DFT results

## amorphous SiO$_2$ film surface with an areal OH density of 4.1/nm², reaction O-H* + MoO2Br2 → O-MoO2Br* + HBr at a full inhibitor layer of (dimethylamino)trimethylsilane (bound by SiMe3(NMe2) + H* → SiC3H9* + C2H7N; 2.8 per nm²), surface cell area 1.45 nm²
optB88-vdW//r2SCAN+rVV10 results
remark: not checked against measurements; one patch of a glass that a learned potential made; the slab has a lower form
transition-state energy (relative to the separated reactants): 0.84 eV
activation barrier (from the adsorbed state): 1.43 eV
shift of the transition-state energy by the inhibitor (inhibited less uninhibited surface, each at its best site): 0.84 eV
reaction energy (from the separated reactants to the adsorbed products): 0.08 eV
reaction energy (from the separated reactants to the separated products): 0.39 eV

## Si(100)-(2×1), with one H on each dimer atom, band of the symmetric Mo-O stretch of O bonded to Mo (one mode per cell) at the reacting site after the step Si-H* + MoO2Cl2 → Si-MoO2Cl* + HCl, 1.2 nm² cell
rev-vdW-DF2 results
remark: the product may have lower forms
harmonic wavenumber: 975 cm-1

## vacuum-separated HfO$_2$ (011) slab containing 3 cation planes and constructed from the non-centrosymmetric orthorhombic structure (space group Pca2_1), polar axis along c, clean surfaces, labeled by the as-cut polarization
PBEsol on r2SCAN+rVV10 geometries results
remark: not checked against measurements; the film left that phase as it relaxed, and what it became depends on the search
excess energy per surface area (mean of both faces, relative to the crystal): 1.469 J/m²
energy relative to the bulk monoclinic (P21/c) phase: 1194.9 meV per cation
vacuum level at the polarization's positive face minus that at its negative face: -1.36 eV

## gaseous Zr(NMe2), name: (dimethylamido)zirconium
ωB97M-V//ωB97X-D3(BJ) results
remark: a ground state's spin is unsure; an electronic state is unsure
change in the anion's energy on relaxing from the neutral's geometry: -0.10 eV